Compound & System & Theory & Remark & Initial-state O 1s binding energy relative to the average for oxygen in the defect-free film [eV] & Initial-state oxygen 1s core-electron binding energy minus that of the same atom without the defect [eV] \\
\hline
amorphous In-Zn-O with In:Zn = 5:1 & O atom (bonded to 3 In and 1 Zn; to 3 In without the defect; 3.10 Å from the defect) at an O vacancy holding one H (charge -1; as H on metal; the missing O was bonded to 4 In; nearest metals In at 2.0 Å, In at 2.2 Å, In at 2.3 Å, In at 2.4 Å and Zn at 3.3 Å) & r2SCAN meta-GGA & not checked against measurements; a learned potential made the glass; it may ionize in a larger cell; metals trap two of the electrons, and in HSE06 such forms are almost never as stable as charge +1; without the cell's charged background, about 0.2 eV higher per unit of positive charge; with the core hole its sign may differ & -0.13 & 0.09 \\
a-InGaZnO (In:Ga:Zn = 3:2:1) & O atom (bonded to 1 In, 1 Ga and 1 Zn; 2.78 Å from the defect) at interstitial H (charge -1; as H on metal; nearest metals Zn at 1.7 Å, In at 1.8 Å, In at 2.6 Å, In at 3.3 Å and Ga at 3.7 Å) & r2SCAN meta-GGA & not checked against measurements; a learned potential made the glass; usually not the lowest form at this charge; without the cell's charged background, about 0.2 eV higher per unit of positive charge; with the core hole its sign may differ & -0.15 & 0.06 \\
amorphous Ga-Zn oxide (Ga:Zn = 5:1) & O atom (bonded to 2 Ga and 1 Zn; 3.85 Å from the defect) at two interstitial H from a split H2 (charge 0; as one H on metal and a hydroxyl; the metals nearest to either H are Ga at 1.6 Å, Ga at 2.4 Å, Ga at 2.5 Å, Zn at 2.8 Å and Ga at 3.0 Å) & r2SCAN meta-GGA & not checked against measurements; a learned potential made the glass; with the core hole its sign may differ & 0.15 & 0.22 \\
am-Ga$_{2}$O$_{3}$ & O atom (bonded to 3 Ga; 3.04 Å from the defect) at an O vacancy (charge 0; the missing O was bonded to 2 Ga; nearest metals Ga at 1.4 Å, Ga at 1.6 Å, Ga at 2.7 Å, Ga at 3.6 Å and Ga at 3.6 Å) & r2SCAN meta-GGA & not checked against measurements; a learned potential made the glass; with the core hole its sign may differ & 0.27 & -0.13 \\
amorphous In-Ga-O with In:Ga = 1:1 & O atom (bonded to 3 Ga; 3.78 Å from the defect) at an O vacancy holding two H (charge +2; as one H on metal and a hydroxyl; the missing O was bonded to 3 In and 1 Ga; nearest metals In at 2.0 Å, In at 2.2 Å, Ga at 2.4 Å, In at 2.8 Å and In at 3.8 Å) & r2SCAN meta-GGA & not checked against measurements; a learned potential made the glass; without the cell's charged background, about 0.2 eV higher per unit of positive charge; with the core hole its sign may differ & -0.12 & 0.07 \\
a-InGaZnO (In:Ga:Zn = 2:1:2) & O atom (bonded to 2 In and 1 Zn; 1.70 Å from the defect) at interstitial H (charge -1; as a hydroxyl; nearest metals Ga at 2.3 Å, Zn at 2.4 Å, In at 2.9 Å, Zn at 3.1 Å and In at 3.3 Å) & r2SCAN meta-GGA & not checked against measurements; a learned potential made the glass; the structure isn't a minimum in HSE06; metals trap two of the electrons, and in HSE06 such forms are almost never as stable as charge +1; includes a lasting rearrangement of the glass; without the cell's charged background, about 0.2 eV higher per unit of positive charge; with the core hole its sign may differ & -0.22 & 0.49 \\
a-InGaZnO (In:Ga:Zn = 1:1:2) & O atom (bonded to 1 In, 1 Ga and 1 Zn; 2.98 Å from the defect) at interstitial H (charge -1; as H on metal; nearest metals Zn at 1.7 Å, In at 2.0 Å, In at 2.8 Å, Zn at 3.1 Å and Ga at 3.4 Å) & r2SCAN meta-GGA & not checked against measurements; a learned potential made the glass; usually not the lowest form at this charge; without the cell's charged background, about 0.2 eV higher per unit of positive charge; with the core hole its sign may differ & -0.33 & -0.08 \\
amorphous In-Ga-O with In:Ga = 1:2 & O atom (bonded to 2 In and 1 Ga; 2.85 Å from the defect) at an O vacancy with one H 2.3 Å away (charge -1; as H on metal; the missing O was bonded to 1 In and 3 Ga; the metals nearest to the vacant site are Ga at 1.6 Å, Ga at 1.7 Å, Ga at 2.3 Å, In at 2.7 Å and Ga at 3.3 Å) & r2SCAN meta-GGA & not checked against measurements; a learned potential made the glass; metals trap two of the electrons, and in HSE06 such forms are almost never as stable as charge +1; without the cell's charged background, about 0.2 eV higher per unit of positive charge; with the core hole its sign may differ & -0.72 & -0.11 \\
amorphous In-Zn-O with In:Zn = 1:2 & O atom (bonded to 4 Zn; 3.27 Å from the defect) at interstitial H (charge -1; as a hydroxyl; nearest metals Zn at 2.4 Å, Zn at 2.5 Å, Zn at 2.5 Å, Zn at 2.5 Å and In at 3.1 Å) & r2SCAN meta-GGA & not checked against measurements; a learned potential made the glass; it may ionize in a larger cell; metals trap two of the electrons, and in HSE06 such forms are almost never as stable as charge +1; includes a lasting rearrangement of the glass; without the cell's charged background, about 0.2 eV higher per unit of positive charge; with the core hole its sign may differ & 0.33 & 0.26 \\
amorphous In-Zn-O with In:Zn = 2:1 & O atom (bonded to 4 In; 3.13 Å from the defect) at an O vacancy holding two H (charge +2; as one H on metal and a hydroxyl; the missing O was bonded to 4 In; nearest metals In at 1.9 Å, In at 2.0 Å, In at 2.4 Å, In at 2.6 Å and In at 3.3 Å) & r2SCAN meta-GGA & not checked against measurements; a learned potential made the glass; includes a lasting rearrangement of the glass; without the cell's charged background, about 0.2 eV higher per unit of positive charge; with the core hole its sign may differ & -0.03 & 0.04 \\
amorphous Ga-Zn-O with Ga:Zn = 1:1 & O atom (bonded to 4 Zn; 3.72 Å from the defect) at an O vacancy (charge +2; the missing O was bonded to 3 Ga; nearest metals Ga at 1.8 Å, Ga at 1.8 Å, Ga at 2.3 Å, Zn at 3.3 Å and Zn at 3.4 Å) & r2SCAN meta-GGA & not checked against measurements; a learned potential made the glass; includes a lasting rearrangement of the glass; without the cell's charged background, about 0.2 eV higher per unit of positive charge; with the core hole its sign may differ & -0.29 & -0.15 \\
amorphous In-Ga-Zn oxide (In:Ga:Zn = 10:1:1) & O atom (bonded to 2 In and 1 Ga; 2.40 Å from the defect) at an O vacancy holding one H (charge -1; as H on metal; the missing O was bonded to 3 In; nearest metals In at 1.8 Å, In at 2.2 Å, In at 2.2 Å, In at 2.9 Å and In at 3.6 Å) & r2SCAN meta-GGA & not checked against measurements; a learned potential made the glass; it may ionize in a larger cell; metals trap two of the electrons, and in HSE06 such forms are almost never as stable as charge +1; without the cell's charged background, about 0.2 eV higher per unit of positive charge; with the core hole its sign may differ & 0.27 & 0.10 \\
a-InGaZnO (In:Ga:Zn = 1:3:6) & O atom (bonded to 1 In and 2 Zn; 3.98 Å from the defect) at interstitial H (charge -1; as a hydroxyl; nearest metals Zn at 2.3 Å, Zn at 2.5 Å, Ga at 2.6 Å, Ga at 2.6 Å and Zn at 2.7 Å) & r2SCAN meta-GGA & not checked against measurements; a learned potential made the glass; it may ionize in a larger cell; metals trap two of the electrons, and in HSE06 such forms are almost never as stable as charge +1; without the cell's charged background, about 0.2 eV higher per unit of positive charge; with the core hole its sign may differ & -0.57 & -0.35 \\
amorphous In-Zn oxide (In:Zn = 1:3) & O atom (bonded to 4 Zn; 3.94 Å from the defect) at an O vacancy (charge 0; the missing O was bonded to 3 In and 1 Zn; nearest metals In at 1.8 Å, In at 2.0 Å, Zn at 2.5 Å, In at 2.7 Å and In at 3.5 Å) & r2SCAN meta-GGA & not checked against measurements; a learned potential made the glass; it may ionize in a larger cell; with the core hole its sign may differ & 0.09 & 0.34 \\
a-InGaZnO (In:Ga:Zn = 2:3:1) & O atom (bonded to 2 In, 1 Ga and 1 Zn; to 1 In, 2 Ga and 1 Zn without the defect; 3.51 Å from the defect) at interstitial H (charge +1; as a hydroxyl; nearest metals Ga at 2.5 Å, In at 2.6 Å, Zn at 2.7 Å, In at 2.8 Å and Ga at 2.8 Å) & r2SCAN meta-GGA & not checked against measurements; a learned potential made the glass; without the cell's charged background, about 0.2 eV higher per unit of positive charge; with the core hole its sign may differ & 0.00 & 0.00 \\
amorphous In-Ga oxide (In:Ga = 2:1) & O atom (bonded to 4 In; 2.63 Å from the defect) at an O vacancy (charge 0; the missing O was bonded to 4 In; nearest metals In at 1.6 Å, In at 2.2 Å, In at 2.2 Å, In at 2.6 Å and In at 3.6 Å) & r2SCAN meta-GGA & not checked against measurements; a learned potential made the glass; with the core hole its sign may differ & 0.17 & 0.40 \\
a-InGaZnO (In:Ga:Zn = 1:2:1) & O atom (bonded to 1 In and 2 Ga; to 2 In and 2 Ga without the defect; 3.08 Å from the defect) at an O vacancy holding one H (charge -1; as H on metal; the missing O was bonded to 1 In and 2 Zn; nearest metals Zn at 1.7 Å, Zn at 1.9 Å, In at 2.3 Å, Ga at 3.3 Å and Ga at 3.7 Å) & r2SCAN meta-GGA & not checked against measurements; a learned potential made the glass; metals trap two of the electrons, and in HSE06 such forms are almost never as stable as charge +1; without the cell's charged background, about 0.2 eV higher per unit of positive charge; with the core hole its sign may differ & 0.03 & -0.09 \\
amorphous InGaZnO$_{4}$ cooled from the melt at 3 K/ps & O atom (bonded to 1 In and 2 Ga; 2.91 Å from the defect) at an O vacancy holding one H (charge +1; as H on metal; the missing O was bonded to 1 In, 1 Ga and 1 Zn; nearest metals Ga at 1.9 Å, Zn at 1.9 Å, In at 2.2 Å, Ga at 3.5 Å and Ga at 3.5 Å) & r2SCAN meta-GGA & not checked against measurements; a learned potential made the glass; without the cell's charged background, about 0.2 eV higher per unit of positive charge; with the core hole its sign may differ & 0.60 & 0.14 \\
a-InGaZnO (In:Ga:Zn = 5:1:3) & O atom (bonded to 4 In; 3.62 Å from the defect) at an O vacancy holding one H (charge +1; as H on metal; the missing O was bonded to 2 In and 2 Zn; nearest metals In at 1.9 Å, Zn at 2.0 Å, Zn at 2.4 Å, In at 2.6 Å and Ga at 3.5 Å) & r2SCAN meta-GGA & not checked against measurements; a learned potential made the glass; without the cell's charged background, about 0.2 eV higher per unit of positive charge; with the core hole its sign may differ & -0.19 & -0.04 \\
a-InGaZnO (In:Ga:Zn = 2:1:3) & O atom (bonded to 1 In and 3 Zn; 2.72 Å from the defect) at interstitial H (charge -1; as a hydroxyl; nearest metals Zn at 2.3 Å, Zn at 2.4 Å, Ga at 2.7 Å, Zn at 2.9 Å and Ga at 3.0 Å) & r2SCAN meta-GGA & not checked against measurements; a learned potential made the glass; it may ionize in a larger cell; metals trap two of the electrons, and in HSE06 such forms are almost never as stable as charge +1; without the cell's charged background, about 0.2 eV higher per unit of positive charge; with the core hole its sign may differ & -0.50 & -0.40 \\
a-InGaZnO (In:Ga:Zn = 4:1:1) & O atom (neighbours Ga at 1.94 Å (which has 3 O), In at 2.05 Å (4 O), In at 2.30 Å (6 O), In at 2.33 Å (6 O); 3.17 Å from the defect) at an O vacancy holding one H (charge -1; as H on metal; the missing O was bonded to 2 In, 1 Ga and 1 Zn; nearest metals In at 1.7 Å, Ga at 1.8 Å, Zn at 2.3 Å, In at 2.5 Å and Zn at 3.8 Å) & r2SCAN meta-GGA & not checked against measurements; a learned potential made the glass; metals trap two of the electrons, and in HSE06 such forms are almost never as stable as charge +1; without the cell's charged background, about 0.2 eV higher per unit of positive charge; with the core hole its sign may differ & 0.35 & 0.17 \\
amorphous In-Zn-O with In:Zn = 1:1 & O atom (bonded to 1 In and 3 Zn; to 1 In and 2 Zn without the defect; 3.19 Å from the defect) at interstitial H (charge +1; as a hydroxyl; nearest metals Zn at 2.5 Å, Zn at 2.6 Å, Zn at 2.6 Å, In at 2.6 Å and In at 2.8 Å) & r2SCAN meta-GGA & not checked against measurements; a learned potential made the glass; without the cell's charged background, about 0.2 eV higher per unit of positive charge; with the core hole its sign may differ & -0.13 & 0.37 \\
amorphous In-Ga-O with In:Ga = 3:1 & O atom (bonded to 2 In and 1 Ga; 2.65 Å from the defect) at an O vacancy holding one H (charge +1; as H on metal; the missing O was bonded to 3 In and 1 Ga; nearest metals Ga at 2.0 Å, In at 2.1 Å, In at 2.2 Å, In at 2.4 Å and In at 3.6 Å) & r2SCAN meta-GGA & not checked against measurements; a learned potential made the glass; without the cell's charged background, about 0.2 eV higher per unit of positive charge; with the core hole its sign may differ & -0.19 & 0.25 \\
amorphous In-Ga-O with In:Ga = 1:5 & O atom (bonded to 2 In and 2 Ga; 2.64 Å from the defect) at interstitial H (charge +1; as a hydroxyl; nearest metals Ga at 2.3 Å, Ga at 2.5 Å, Ga at 2.5 Å, Ga at 2.7 Å and Ga at 3.2 Å) & r2SCAN meta-GGA & not checked against measurements; a learned potential made the glass; without the cell's charged background, about 0.2 eV higher per unit of positive charge; with the core hole its sign may differ & 0.13 & -0.07 \\